Calculated properties

bulk AlF3 (R-3c), etch reaction AlF3(s) + H(Me2amd)(g) → AlF2(Me2amd)(g) + HF(g) (Me2amd = N,N'-dimethylacetamidinate); RPBE//r2SCAN+rVV10 (remark: only r2SCAN+rVV10 has a lab check's verdict); overall reaction energy per atom removed 1.56 eV
β-ZrF$_4$(100) plus one ZrF$_4$ formula unit, reaction Zr* + 4 F* + 2 Al(CH3)3(g) → ZrF2(CH3)2(g) + 2 AlF(CH3)2(g) at the added Zr atom (originally bonded to 6 F), 1.54 nm² cell; RPBE//r2SCAN+rVV10 (remark: r2SCAN+rVV10 missed its lab check on which materials etch); overall reaction energy per atom removed 0.42 eV